Computed values

We ran r2SCAN+rVV10 on triclinic Si$_3$As$_2$Se$_3$ (P1) and found that its volumetric mass density is 3.89 g/cm3, its energy above the convex hull of competing phases is 25 meV per atom and its cohesive energy (E$_{coh}$) is 3.89 eV atom⁻¹.
We ran r2SCAN+rVV10 on Nb3As4 (Pnma) and found that its volumetric mass density is 7.52 g/cm3, its energy above the convex hull of competing phases is 184 meV per atom, its cohesive energy (E$_{coh}$) is 5.21 eV atom⁻¹ and its D(E$_F$) is 0.41 per eV per atom.
We ran r²SCAN on LuScCr4Si4 (P4/mmm) and found that its volumetric mass density is 5.62 g/cm3, its energy above the convex hull of competing phases is 4 meV per atom, its cohesive energy (E$_{coh}$) is 4.59 eV atom⁻¹ and its D(E$_F$) is 0.43 per eV per atom.
We ran r²SCAN on NiPd3Te (I4/mmm) and found that its volumetric mass density is 10.32 g/cm3, its cohesive energy (E$_{coh}$) is 3.99 eV atom⁻¹ and its D(E$_F$) is 0.634 per eV per atom.